At the RPBE on r²SCAN geometries level, a Fe dopant on a Ti site (Fe_Ti) in Ti5Si3 (titanium silicide) (space group P6_3/mcm, hexagonal) (the lowest of the inequivalent sites) shows a Fe magnetic moment of 1.49 Bohr magnetons.
At the PBEsol on r²SCAN geometries level, vacancy-assisted Fe migration in Ni-Al compound Ni2Al3 (space group P-3m1, trigonal) (on Ni's site, paired with a vacancy of Ni) shows a μ(Fe) in the lowest-energy state of 0 Bohr magnetons.
At the r2SCAN level, a Fe dopant on a Ti site (Fe_Ti) in Ti2N (titanium nitride) (space group P4_2/mnm, tetragonal) shows a Fe magnetic moment of 2.69 Bohr magnetons, a defect relaxation volume of -2.8 Å³ and a nearest Fe–N separation of 2.02 Å.